DFT results

PBEsol ΔSCF on r²SCAN+rVV10 geometries gives a surface Hf atom (bonded to 4 O and 3 Cl, and to F of the adsorbate; 2.0 Å below the adsorbate-free surface's top heavy atom) beside reacted HF (split into F (on Hf) and H (on Cl)) on chlorinated monoclinic HfO2(-111), with 2.3 terminal Cl and 6.9 bridging Cl per nm² (adsorbate coverage of 0.76 per nm²) (remark: its lab check passed, but had no case like this; its calibration, in a metal, may not carry over; other products may be lower; less sure for a transition metal in a compound) a Hf 4f7/2 binding energy (referenced to the vacuum level of the adsorbate-free surface, calibrated to one measured line) of 23.00 eV.